* interstitial H in the subsurface of Si-terminated ZrSi2(021), axes c < a < b, the most weakly bound atom of an adsorbed layer of 9.8 H atoms/nm² (6 per cell), with the others left on the surface, most stable site 2.58 to 5.16 Å deep: rev-vdW-DF2 vertical position of H above the clean surface's outermost atoms -5.03 Å, r(H–nearest Si) 1.64 Å, r(H–nearest Zr) 2.03 Å, shortest distance from this hydrogen atom to another hydrogen atom of the layer 6.42 Å, partial charge on H from Bader analysis -0.63 e
* a-In–Ga–Zn–O with cation ratio In:Ga:Zn = 2:3:1, O atom (bonded to 1 In, 2 Ga and 1 Zn; 3.56 Å from the defect) at interstitial H (charge -1; as a hydroxyl; nearest metals Ga at 2.5 Å, In at 2.7 Å, Ga at 2.9 Å, In at 2.9 Å and Ga at 3.1 Å): r²SCAN (remark: such values missed their lab check; a learned potential made the glass; metals trap two of the electrons, and in HSE06 such forms are almost never as stable as charge +1) C_Q (e²qQ/h) of ¹⁷O -3.09 MHz, quadrupolar asymmetry parameter ηQ 0.30
* (0001)-oriented wurtzite Al0.67Sc0.33N between shorted (110)-oriented molybdenum electrodes, 8 cation planes thick, ordered alloy with zigzag chains of the rarer cation, bcc Mo strained to fit the film, abrupt single-domain model, with 1/3 H added for each outermost cation at its top interface, polarized toward the top interface: RPBE on r²SCAN+rVV10 geometries (remark: not checked against measurements) E⊥ in the film (normal to the film plane, negative if opposing P) 1.7 MV/cm
* the reactant complex of the gas-phase protolysis Si(CH3)4 + HI → SiI(CH3)3 + CH4, singlet: ωB97X-D3(BJ) Si-C internuclear distance for the bond broken in going from reactants to products 1.88 Å, Mayer bond order of the reaction's scissile Si–C bond 1.11, H-I internuclear distance for the bond broken in going from reactants to products 1.61 Å, Mayer bond order of the reaction's scissile H–I bond 0.97, Si-I bond distance (bond that forms during the reaction) 4.77 Å, bond order (Mayer) of the Si–I bond formed on going from reactants to products 0.00
* 4H-silicon carbide, phosphorus–hydrogen defect pair (P_C–H_i), C site with quasi-cubic stacking, spin magnetic moments of 0 μB in the +2 charge state and 1 μB in the +1 charge state, with the +1 state in a metastable atomic configuration: r²SCAN (remark: one charge is never the lowest (negative U); it has rearranged away from the named sites; the pair isn't bound at some charges) total mass-weighted distortion ΔQ (+2/+1) 1.22 amu^½ Å, largest atom displacement on changing charge state, +2/+1 0.49 Å
* Mo (molybdenum) [Im-3m, cubic], substitutional-interstitial Mn-N pair (Mn on the Mo site), supercell of 108 sites, pair distance 1.85 Å, 4 shared host neighbours, N with 5 neighbouring Mo: r²SCAN change in total relaxation volume on association of the two defects -2.5 Å^3, largest shift in position of any host atom 0.30 Å, q_Bader(Mn) 0.32 e, d_min(Mn-Mo) 2.60 Å, offset Δr(Mn) from the lattice site 0.37 Å, q_Bader(N) -1.50 e
* gaseous SiCl(OMe), name: chloro(methoxo)silicon: G0W0@ωB97X-D3(BJ)//ωB97X-D3(BJ) binding energy of the occupied level numbered 7 from the HOMO, degenerate sets counted once 18.0 eV
* bare Au(111), ordered monolayer of the phosphonic acid C7H9O3P (R-PO(OH)2 → RPO3H* + ½ H2, R = benzyl), 3.43 molecules per nm², 1 per cell: optB88-vdW on rev-vdW-DF2 geometries (remark: not checked against measurements; noisy by about 0.05 eV; without the herringbone reconstruction) work function of the bare surface 5.47 eV
* SiH2Cl2 adsorbed on fluorinated bixbyite In2O3(111), with 10.1 F per nm², coverage 0.56 per nm², intact: RPBE-D3//r²SCAN+rVV10 (remark: not checked against measurements; one of several forms of this termination; at best metastable, as a reacted form is lower in r2SCAN+rVV10) binding energy to the surface (negative if bound) -0.28 eV
* amorphous In-Zn oxide (In:Zn = 5:1), In atom (with a share of the trapped electrons; neighbours O at 2.10, 2.13 and 2.21 Å; nearest metal Zn at 3.01 Å; 2.43 Å from the defect) at interstitial H (charge -1; as a hydroxyl; nearest metals In at 2.4 Å, In at 2.7 Å, In at 2.8 Å, In at 2.8 Å and Zn at 3.2 Å): LAK ΔSCF on r²SCAN geometries (remark: not checked against measurements; a learned potential made the glass; it may ionize in a larger cell; metals trap two of the electrons, and in HSE06 such forms are almost never as stable as charge +1; includes a lasting rearrangement of the glass; without the cell's charged background, about 0.2 eV higher per unit of positive charge) In 3d core-level binding energy shift relative to the In average in the defect-free film -0.26 eV
* second transition state in the aqueous cleavage of the Si-N bond of Si(NHSiH3)(OH)2-NHSiH3 (a cluster model of silicon nitride) by HO2⁻ (keeping its O-O bond), 3 further explicit waters, etchant at 1 mol/L, associative path; at this point: H transfer: ωB97M-V/SMD//B3LYP-D4 Wiberg bond index (WBI) for the Si-N bond to the departing group 0.54, charge of the central Si in Knizia's intrinsic atomic orbital scheme 1.78 e, leaving N atom charge (IAO) -1.04 e
* SiHCl2 adsorbed on Si-terminated PtSi(011) (axes b < a < c) precovered with 3.8 CH2CHCH2 per nm², in-plane cell area 1.58 nm²: optB88-vdW//rev-vdW-DF2 (remark: the same calculation in rev-vdW-DF2 missed its lab check on clean surfaces) ΔEf (vs. HCl(g), SiH4(g), H2(g)) -2.62 eV, change in E_ads with respect to the pristine surface (positive = less strongly bound) 0.11 eV
* deprotonation of [Ru(C10H13N2O8)(H2O)] to [Ru(C10H12N2O8)(H2O)]⁻ and H⁺ in aqueous solution, ligand, in any protonation state: ethylenediaminetetraacetate: LC-ωPBE-D3(BJ)/SMD//B3LYP-D4 with no outer waters and a literature proton hydration energy (remark: the same calculation in ωB97M-V/SMD missed its lab check; the method's mean absolute error on like measurements is 4.1 log units) pKa value at 25 °C 3.1
* β-Si3N4(0001) slab with 6.0 NH2 and 6.0 NH surface sites per nm², reaction Al-N-H* + AlMe3 → Al-N-AlMe2* + CH4 (next cycle's ligand exchange; following N-H* + AlMe3 → N-AlMe2* + CH4 and then N-AlMe2* + NH3 → N-AlMe(NH2)* + CH4 and then N-AlMe(NH2)* + NH3 → N-Al(NH2)2* + CH4; the grafted Al is bonded to one N and two NH2 of the surface), in-plane supercell area of 1.50 nm²: RPBE//r²SCAN+rVV10 (remark: not checked against measurements; other bonds change too) reaction energy from separated reactants to separated products -1.47 eV, pre-desorption reaction energy E_rxn (vs. separated reactants) -1.40 eV, desorption energy of the gas-phase product -0.08 eV
* bare (111)-oriented rhodium surface, ordered monolayer of the carboxylic acid C12H24O2 (R-COOH → RCOO* + ½ H2, R = undecyl): rev-vdW-DF2 (remark: not checked against measurements; a small difference, which magnifies errors) reaction energy per additional molecule as coverage goes from 4.02 to 4.60 nm⁻² (negative if favourable) -1.6 eV, reaction energy per additional molecule as coverage goes from 4.60 to 5.36 nm⁻² (negative if favourable) -1.5 eV
* α-cristobalite SiO2(101) with 4.9 single silanols per nm², reaction Y-O-H* + InMe3 → Y-O-InMe2* + CH4 (next cycle's ligand exchange; following O-H* + YCp3 → O-Y(C5H5)2* + CpH and then O-Y(C5H5)2* + H2O → O-Y(C5H5)(OH)* + CpH and then O-Y(C5H5)(OH)* + H2O → O-Y(OH)2* + CpH; the grafted Y is bonded to three O and one OH of the surface), 1.63 nm² cell: RPBE//r²SCAN+rVV10 (remark: r2SCAN+rVV10 missed its lab check on barriers; a surface group had already gained or lost an atom, unlike in the equation; the reference surface relaxed to a lower form; the starting fragment isn't quite the equation's) intrinsic activation energy (adsorbed state to transition state) 1.12 eV, barrier height measured from the separated reactants 1.03 eV, Ea,rev (from adsorbed products) 1.32 eV